Calculated properties

According to DFT-HSE06, gallium on the silicon site near the SiO2/Si3N4 interface (site with 1 N and 3 O neighbors in amorphous SiO2, 1.1 Å away from interface 2) (remark: one site in one model; this method missed its lab check) has a (0/-1) charge transition level above the VBM of amorphous Si3N4 of 0.12 eV, a trap depth below the conduction band of amorphous Si3N4, 0/-1 transition of 4.32 eV, a (0/-1) charge transition level above the VBM of amorphous SiO2 of 2.46 eV and a trap depth below the conduction band of amorphous SiO2, 0/-1 transition of 5.02 eV.